First-principles data

crystal & symmetry & case & functional & remark & result & observed \\
\hline
MgLaAlO$_{4}$ & I4mm & - & DFT (PBEsol) & - & ρ 5.092 g/cm³; mean NN distance 1.887 Å; lattice constant a 3.820 Å; c-axis lattice parameter 11.36 Å; average distance from the Al site to the atoms in its nearest-neighbour shell 1.814 Å & - \\
ordered Ge$_{0.5}$Si$_{2.5}$N$_{4}$ & I$\bar{4}$ & biaxially strained by -1% in the (110) plane & SevenNet-l3i5+D3(BJ) (machine-learned potential) & - & cell volume per atom 9.7 Å3/atom & - \\
NbSF2 & P4/mmm & - & DFT (PBEsol) & - & cell volume per atom 19.2 Å3/atom & - \\
Pb$_{2}$AsVO$_{6}$ & Amm2 & cell parameters taken from Pb$_{2}$SbVO$_{6}$ & WC & doubtful & average DOS within approximately ±0.2 eV of the Fermi level 0.215 states/eV per atom & - \\
NaLaVO4 & I4mm & +3.6% shear strain between [001] and [100] & SevenNet-l3i5 (machine-learned potential) & - & E(ε) − E(0) 2.482 meV per atom; τ 1.686 GPa & - \\
In$_{2}$Ga$_{3}$AlN$_{6}$ & Cm & - & GFN1-xTB (tight binding) & - & lowest Γ-point phonon frequency excluding acoustic modes (imaginary reported as negative) 65.95 1/cm & - \\
GdIr$_{4}$Ge$_{12}$ & Im$\bar{3}$ & - & PBE+U & - & lattice constant a 8.687 Å & - \\
CoNbS$_{4}$ & - & freestanding sheet, uniaxial Δa/a$_{0}$ = +1%, with a the shortest lattice vector & hybrid DFT (HSE06) & doubtful: the step to a band edge, which was taken from another method's bands, may not hold here & E$_{vac}$ − E$_{VBM}$ 6.14 eV & - \\
Ba2ZrTiO6 & P4mm & started as P4mm & DFT (PBEsol) & - & static dielectric constant ε$_{0}$ 53.6 & - \\
GaAl$_{2}$Sb$_{3}$ & Imm2 & - & HSE06@PBE & - & computed minimum direct band gap 1.335 eV & - \\
ErCoCuB$_{2}$ & I$\bar{4}$m2 & - & MACE-MPA-0 (machine-learned potential) & - & bulk modulus B$_{0}$ 155 GPa & - \\
HfCrN$_{2}$ & P4/mmm & - & MACE-MPA-0 (machine-learned potential) & - & ΔE$_{f}$ -1.10 eV/atom & - \\
ordered W$_{0.25}$Mo$_{0.75}$Te$_{2}$ & Pmm2 & - & rev-vdW-DF2 & - & cell volume per atom 25.4 Å3/atom & - \\
tetragonal ZrO$_{2}$ & - & - & r2SCAN+SOC & - & computed minimum direct band gap 4.705 eV & ZrO2 (tetragonal, P42/nmc): smallest direct gap = 5.87 eV (film, nanostructure, 5 nm layers in Al2O3 nanolaminate, Al2O3 absorption subtracted, optical transmission and reflection) \\
Mg$_{3}$La & Fm$\bar{3}$m & - & PET-MAD-S 1.6 (machine-learned potential) & - & lowest Γ-point phonon frequency excluding acoustic modes (imaginary reported as negative) 164.2 1/cm & - \\
ordered Sn$_{0.5}$Si$_{4.5}$C & P3 & - & DFT (PBE) & - & lattice constant a 6.328 Å; c-axis lattice parameter 6.051 Å; ρ 3.130 g/cm³; mean NN distance 2.020 Å; shortest Si–neighbor distance in the first coordination shell 1.906 Å; longest Si bond length in the first coordination shell 2.399 Å & - \\
WO$_{3}$ & Pm$\bar{3}$m & -2.4% [111] uniaxial strain & MACE-MPA-0 (machine-learned potential) & - & E(ε) − E(0) 4.324 meV per atom; σ (uniaxial, tension positive) -3.861 GPa & - \\
CrW2CN2 & Amm2 & - & PET-OMat-S (machine-learned potential) & - & Voigt–Reuss–Hill shear modulus 184.0 GPa; polycrystalline Young's modulus (Hill) 471.6 GPa; Poisson's ratio (Voigt–Reuss–Hill average) 0.282; aggregate compressional wave velocity V$_{P}$ 6.791 km s⁻¹; transverse elastic wave velocity in the polycrystal 3.744 km s⁻¹; Debye temperature (elastic) 582.6 K & - \\
ordered Ga$_{0.2}$Al$_{0.8}$P$_{0.8}$As$_{0.2}$ & R3m & P = 4 GPa & DFT (r2SCAN) & - & static dielectric constant ε$_{0}$ 9.8 & - \\
CoPtNi$_{2}$Al$_{4}$ & I4/mmm & biaxially strained by -1.5% in the (001) plane & DFT (PBE) & - & average DOS within approximately ±0.2 eV of the Fermi level 0.517 states/eV per atom; spin polarization P close to the Fermi level -23.90 %; largest local spin magnetic moment μ$_{spin}$ 0.824 μ_B; E(ε) − E(0) 2.887 meV per atom; ⟨σ$_{∥}$⟩ (tension positive) -1.986 GPa & - \\
In2O3 & P-3m1 & - & DFT (r2SCAN) & - & ρ 7.466 g/cm³; mean NN distance 2.156 Å; lattice constant a 3.420 Å; c-axis lattice parameter 6.096 Å; smallest separation between any indium atom and another atom 2.083 Å & In2O3 (phase not stated): density = 7.179 g/cm³ (cubic) \\
ordered MnS$_{0.5}$Se$_{0.5}$ & R$\bar{3}$m & +3.6% biaxial (11$\bar{2}$0) strain at constant perpendicular cell length & DFT (PBEsol) & not the ground state & net spin moment 2.19 μB per atom & - \\
SrPbCuO$_{3}$ & Imm2 & - & PBE+D3 & - & average DOS within approximately ±0.2 eV of the Fermi level 0.131 states/eV per atom & - \\
MgCoGeO4 & Imma & - & MACE-MPA-0 (machine-learned potential) & - & lowest Γ-point phonon frequency excluding acoustic modes (imaginary reported as negative) 115.9 1/cm & - \\